DFT results

With DFT (r2SCAN), we obtain for Ca4NiO6 (space group R-3c) an elastic shear modulus of 72 GPa and an elastic modulus (E) of 181 GPa.

With r2SCAN+rVV10, we obtain for Zn2Pt2W3MoS16 (space group No. 35) an elastic shear modulus of 9 GPa and an elastic modulus (E) of 22 GPa.